At the r2SCAN meta-GGA level, SrTiO (P2/c) shows an atomic volume of 17.4 Å³/atom.
At the r²SCAN+rVV10 level, PdZrF8 (C2/c) shows an atomic volume of 13.8 Å³/atom.
According to DFT (PBEsol), Ti2GeO2 (Pmmn) has an atomic volume of 11.4 Å³/atom.
According to r²SCAN+U, PbCu2O4 (I41/a) has an atomic volume of 10.9 Å³/atom.